Computed values

CoAuAl3 (No. 156), -1% [0001] uniaxial strain by LDA -> average DOS within approximately ±0.2 eV of the Fermi level 0.231 states/eV per atom, ΔE vs. the undeformed cell 1.260 meV atom⁻¹, uniaxial stress σ (positive in tension) -2.664 GPa